First-principles data

## trigonal Cu<sub>2</sub>HfP<sub>2</sub> (P-3m1, trigonal)
r2SCAN-L results
V/N: 15.3 A^3/atom

## cubic Mg<sub>2</sub>SiSe<sub>4</sub> (Fd-3m, cubic)
optB88-vdW results
lowest optical phonon frequency at Γ (imaginary shown as negative): 47.79 cm-1

## orthorhombic K<sub>2</sub>Cu<sub>2</sub>SSe (Amm2, orthorhombic)
MACE-MPA-0+D3(BJ) (machine-learned potential) results
compression modulus: 22 GPa

## trigonal MoSiGe (P3<sub>2</sub>12, trigonal)
r2SCAN results
V/N: 14.1 A^3/atom

## trigonal Ba<sub>3</sub>Au<sub>2</sub>Cu<sub>2</sub>As<sub>4</sub> (P-3m1, trigonal)
MACE-MPA-0 (machine-learned potential) results
E<sub>f</sub>: -0.67 eV/atom

## tetragonal CsRb<sub>3</sub>Se<sub>2</sub> (P-4m2, tetragonal)
SevenNet-l3i5+D3(BJ) (machine-learned potential) results
V/N: 44.2 A^3/atom

## orthorhombic CrB, +0.75% shear strain between [001] and [010]
PBEsol results
remark: without LO-TO splitting
highest phonon wavenumber at q = 0 (without LO–TO splitting): 838 cm-1

## tetragonal CsAuC<sub>2</sub> (P4<sub>2</sub>/mmc, tetragonal)
r2SCAN+SOC results
E<sub>f</sub>: 0.05 eV/atom

## monoclinic IrCu<sub>2</sub> (C2/m, monoclinic)
LDA results
V/N: 12.2 A^3/atom

## PbMg2H6 (P4/mmm)
AM05+SOC results
lowest optical phonon frequency at Γ (imaginary shown as negative): -151.8 cm-1

## tetragonal MgAl<sub>2</sub>GeN<sub>4</sub> (I-42m, tetragonal)
TASK results
theoretical VBM–CBM gap: 4.83 eV

## B11 TiAg (P4/nmm)
MACE-MPA-0 (machine-learned potential) results
remark: without LO-TO splitting
highest phonon wavenumber at q = 0 (without LO–TO splitting): 281 cm-1